Cu growth on Cu(111) by thermal ALD with alternating pulses of Cu(acac)2 and H$_{2}$O, doses: 10 Pa for 2 s then 100 Pa for 10 s, with 5 s purges, acac: acetylacetonate by a mean-field microkinetic model on rev-vdW-DF2 (worse than guessing on published processes) (remark: this model missed its lab check; the precursor already loosens a ligand as it lands; the model has no sink for the precursor's carbon, so any that stays limits growth; saturation is unsure, as dense layers rebuild the surface; no growth of Cu, with solid C favoured; that may be false, as this functional puts deposition too far uphill; not yet steady) → net Cu growth per cycle (300 °C) 0.017 atoms/nm²